Computed values

With optB86b-vdW, we obtain for Li2SiN2 [I4/mmm] (on the lattice of Li2CN2) a hole effective mass (harmonic mean over directions) of 1.394 m0. Calculations on MgGeN2 [R3m] with DFT-LDA (remark: doubtful: the gap is so narrow that the bands may be inverted) yield a hole effective mass (harmonic mean over directions) of 0.381 m0. With WC, we obtain for half-Heusler TiCoAs [F-43m] (remark: doubtful) a hole effective mass (harmonic mean over directions) of 1.339 m0. Calculations on BAlN2 [P3m1] with GLLB-SC yield a hole effective mass (harmonic mean over directions) of 0.831 m0. With DFT (PBEsol), we obtain for zinc-blende boron antimonide a hole effective mass (harmonic mean over directions) of 0.203 m0, a shear modulus (VRH average) of 85.85 GPa, a Hill-averaged Young's modulus of 202.9 GPa, a C11 of 192.8 GPa, a C12 of 63.07 GPa and a C44 of 103.6 GPa. Calculations on high-pressure rhombohedral KO3Cl with MS2 yield a hole effective mass (harmonic mean over directions) of 2.842 m0. Calculations on tetragonal barium dioxide with DFT-LDA yield a hole effective mass (harmonic mean over directions) of 2.916 m0. With DFT (PBE), we obtain for O3-NaScO2 (-1% biaxial strain in the (0001) plane) a hole effective mass (harmonic mean over directions) of 0.995 m0. Calculations on B2NP [I-42d] with GFN1-xTB (tight binding) yield a hole effective mass (harmonic mean over directions) of 1.393 m0, a shear modulus (VRH average) of 205.2 GPa, a Hill-averaged Young's modulus of 480.4 GPa, a C11 of 462.4 GPa and a C12 of 133.1 GPa. With WC, we obtain for Ba2AsCl [R-3m] (remark: doubtful) a hole effective mass (harmonic mean over directions) of 1.168 m0. With DFT (r2SCAN), we obtain for LiN3 [R-3m] (remark: doubtful) a hole effective mass (harmonic mean over directions) of 2.024 m0. With rSCAN, we obtain for strontium monoselenide [Fm-3m] (on the lattice of BaSe) a hole effective mass (harmonic mean over directions) of 0.519 m0. Calculations on ordered Mg0.5Zn0.5O [P-6m2] (-3% biaxial strain in the (0001) plane) with PBEsol+U yield a hole effective mass (harmonic mean over directions) of 1.087 m0, a total energy per atom referenced to zero strain of 18.22 meV per atom and an average in-plane stress (tensile positive) of -9.492 GPa. With DFT (PBE), we obtain for half-Heusler HfNiSi a hole effective mass (harmonic mean over directions) of 0.650 m0, a shear modulus (VRH average) of 85.91 GPa, a Hill-averaged Young's modulus of 216.8 GPa, a C11 of 265.7 GPa and a C12 of 94.99 GPa. With PBE+D3, we obtain for antifluorite dilithium selenide (at 6 GPa) a hole effective mass (harmonic mean over directions) of 0.528 m0. With DFT (PBE), we obtain for NaCl-type calcium monosulfide (+1.2% uniaxial strain along [001]) a hole effective mass (harmonic mean over directions) of 0.501 m0, a total energy per atom referenced to zero strain of 1.150 meV per atom and a stress along the uniaxial loading direction (positive for tension) of 1.312 GPa.